First-principles data

Compound  Space group  Case  Method  Remark  Defect formation energy [eV]
WVS4  P-6m2  neutral S vacancy (next to 3 V), 24-atom cell, from the pure elements  PBE+D3(BJ)  -  2.1
HfTi3O8  Cm  neutral O vacancy (site 1 of 8), 36-atom cell, from the pure elements  PBEsol  -  5.1
InGa2AlO6  R3  neutral Al-on-In antisite, 40-atom cell, from the pure elements  r2SCAN+D4  doubtful: it includes the strain energy of another functional's geometry  -3.0
Ge1 N4 Si2  P1  neutral Si vacancy (site 8 of 8), 28-atom cell, from the pure elements  PBEsol  -  12.0